- SiHN(CH<sub>3</sub>)<sub>2</sub>/Mo(110): rev-vdW-DF2 shortest adsorbate-to-substrate Si–Mo bond distance 2.46 angstrom, shortest adsorbate-to-substrate H–Mo bond distance 1.84 angstrom, length of the longest C-N bond within the adsorbed species 1.46 angstrom, N–Si bond distance in the adsorbate 1.72 angstrom, Si–H bond distance in the adsorbate 1.70 angstrom